Calculated properties

formula & space group & system & theory & remark & result \\
\hline
cobalt monosilicide & P2$_{1}$3, No. 198 & freestanding 0.76-nm-thick (111)-oriented thin film, top surface Co-terminated (cut 0.71 Å above the next Si layer), bottom surface different, 12 atomic layers, ordered O coverage of 3 nm⁻² on top only, 300 K, I ∥ [1$\bar{2}$1] & RPBE on rescaled r2SCAN geometries & not checked against measurements; functionals differ widely on its moments & ballistic conductance per width (Fermi level shifted by -0.2 eV) 1.68 G₀/nm; ballistic conductance per width (Fermi level shifted by -0.1 eV) 2.14 G₀/nm; ballistic conductance per width (Fermi level shifted by +0.1 eV) 2.65 G₀/nm; ballistic conductance per width (Fermi level shifted by +0.2 eV) 2.60 G₀/nm \\
copper dialuminide & I4/mcm, No. 140 & freestanding 0.8-nm-thick (100)-oriented thin film, 8 atomic planes, both surfaces truncated at the Al plane 1.09 Å above the next Al plane, ordered array of 3.5 Cl adatoms per nm² on the upper surface, current in the [001] direction at 300 K & RPBE on rescaled r2SCAN geometries & not checked against measurements & ballistic conductance per width 8.39 G₀/nm; ballistic conductance per cross-sectional area 0.797 ×10¹⁵ S/m²; ratio to the bulk's ballistic conductance per area 0.706; ratio to the bulk's conductivity (at the same constant relaxation time) 0.571; ratio to the clean film's ballistic conductance (along the same crystal direction) 0.954 \\
niobium arsenide & I4$_{1}$md, No. 109 & freestanding 0.69-nm-thick (100)-oriented thin film, slab of 4 atomic layers, ordered O adlayer (2.4 atoms/nm²) on the top surface, 300 K, transport along [001] & RPBE on rescaled r2SCAN geometries & not checked against measurements; a slightly lower magnetic state may exist & ballistic conductance per width (Fermi level shifted by -0.2 eV) 1.12 G₀/nm; ballistic conductance per width (Fermi level shifted by -0.1 eV) 0.986 G₀/nm; ballistic conductance per width (Fermi level shifted by +0.1 eV) 1.37 G₀/nm; ballistic conductance per width (Fermi level shifted by +0.2 eV) 1.77 G₀/nm \\
Pd$_{2}$Al$_{3}$ & P$\bar{3}$m1, No. 164 & freestanding 1.03-nm-thick (0001)-oriented thin film, 10-atomic-layer slab, both surfaces Al-terminated, unrelaxed spacing of 1.02 Å to the subsurface Pd layer, T = 300 K, transport along [11$\bar{2}$0] & PBEsol on rescaled r2SCAN geometries & not checked against measurements & ballistic conductance per width (Fermi level shifted by -0.2 eV) 7.87 G₀/nm; ballistic conductance per width (Fermi level shifted by -0.1 eV) 6.93 G₀/nm; ballistic conductance per width (Fermi level shifted by +0.1 eV) 6.99 G₀/nm; ballistic conductance per width (Fermi level shifted by +0.2 eV) 7.01 G₀/nm \\
Al$_{3}$Hf & I4/mmm, No. 139 & freestanding 0.45-nm-thick (101)-oriented thin film, D0₂₂ structure, 5 atomic layers, Al-terminated on both faces with the cut 0.90 Å above the next Al layer, 300 K, current along [1$\bar{1}$$\bar{1}$] & PBEsol on rescaled r2SCAN geometries & not checked against measurements & ballistic conductance per width (Fermi level shifted by -0.2 eV) 2.95 G₀/nm; ballistic conductance per width (Fermi level shifted by -0.1 eV) 3.09 G₀/nm; ballistic conductance per width (Fermi level shifted by +0.1 eV) 5.29 G₀/nm; ballistic conductance per width (Fermi level shifted by +0.2 eV) 5.67 G₀/nm \\
OsAl & Pm-3m & free-standing 0.64 nm thick (110) film, 3 atomic layers, 300 K, current along [1-10] & PBEsol + non-self-consistent spin-orbit coupling on rescaled r2SCAN geometries & not checked against measurements & ballistic conductance per width 7.56 G₀/nm; ballistic conductance per cross-sectional area 0.922 ×10¹⁵ S/m²; ratio to the bulk's ballistic conductance per area 0.737; ratio to the bulk's conductivity (at the same constant relaxation time) 0.520 \\